DFT results

With r2SCAN+rVV10, we obtain for perovskite CaTiO3 with 6 Ca replaced by Ba and 6 Ti by Hf in a supercell of 8 formula units (one quasi-random cell, stress-free, space group P1) (remark: not checked against measurements) an effective coordination number of Ba of 11.0, a largest displacement of Ba from its ideal site of 0.14 Å, a mean bond length of Hf of 2.076 Å, a shortest bond of Hf of 2.023 Å, an effective coordination number of Hf of 6 and a largest displacement of Hf from its ideal site of 0.08 Å.